Computed values

We ran r2SCAN+U on tantalum niobium vanadium oxide (TaNbVO6) (P-31c, no. 163) and found that its energy above hull is 39 meV/atom, its density is 6.95 g/cm³ and its formation energy with spin-orbit coupling is -2.912 eV/atom.
When intermetallic Rh2AuZn3 (P4/mmm, no. 123) is calculated with r2SCAN meta-GGA, the mean Bader basin volume (Rh) is 16.4 Å³, the mean Bader basin volume (Au) is 19.1 Å³ and the mean Bader basin volume (Zn) is 10.7 Å³.